DFT results

When a two-atom system of uncharged Co and Ru in free space (for the lowest-energy unrestricted determinant found) is calculated with scalar-relativistic CCSD(T) (remark: unlike r2SCAN's), the net unpaired electron count at an internuclear distance of 0.6 Å is 1 and the net unpaired electron count at an internuclear distance of 1.5 Å is 1.

When intact adsorbed pyridine on bare Rh(111) (coverage 1.01 per nm²) is calculated with r2SCAN on r2SCAN+rVV10 geometries, the work function with the adsorbate present is 4.39 eV.

We ran r2SCAN+rVV10//rev-vdW-DF2 on the decomposition of surface-bound CF<sub>3</sub> to surface-bound CF<sub>2</sub> and fluorine adatom on Ir(211) (remark: the same calculation in rev-vdW-DF2 missed its lab check) and found that its forward barrier E<sub>a</sub>,fwd, referenced to the adsorbed reactant is 0.07 eV.

We ran HSE06 ΔSCF on r2SCAN geometries on H at an interstitial site next to F at an interstitial site (H<sub>i</sub>–F<sub>i</sub>) in m-HfO<sub>2</sub> (charge 0, atom: O with 1 H at 0.97 Å, 3 Hf at 2.19 to 2.35 Å, 1 F at 2.24 Å and 2 O at 2.50 to 2.68 Å, 1.0 Å from the defect) (remark: such values missed their lab check) and found that its O 1s core-level shift relative to the same site in the perfect crystal is 1.94 eV and its O 1s core-level binding energy shift relative to the average over O sites in the perfect crystal is 1.68 eV.

We ran PBEsol on r2SCAN geometries on Li on Ru's site at the coherent twin boundary on (10-11) in Ru in P63/mmc (remark: not checked against measurements) and found that its ΔE<sub>seg</sub> (smaller-volume site in the fault plane, negative = segregation favored) is -0.437 eV.

When migration of the Cu interstitial in cubic ZrC in Fm-3m is calculated with RPBE on r2SCAN geometries (remark: not checked against measurements), the barrier to long-range 3D migration is 1.22 eV and the formation energy of the highest transition state for Cu migration, referenced to bulk Cu is 6.18 eV.

When gaseous InMePh⁻ (singlet, anion of: methyl(phenyl)indium) is calculated with ωB97X-D3(BJ), the minimum In–C distance between central atom and ligand is 2.281 Å, the max. central atom-ligand distance d(In-C) is 2.304 Å and the θ_C-In-C is 94 °.

When Mo diffusion by exchange with a vacancy in cubic NiAl in Pm-3m (Ni-site substitutional–vacancy pair, vacancy also on the Ni site) is calculated with PBEsol on r2SCAN geometries (remark: not checked against measurements; an upper bound; activation energies built on it missed their lab check), the barrier to long-range 3D migration is 2.67 eV and the highest transition-state energy among the impurity hops, referenced to the ground-state impurity–vacancy complex is 2.53 eV.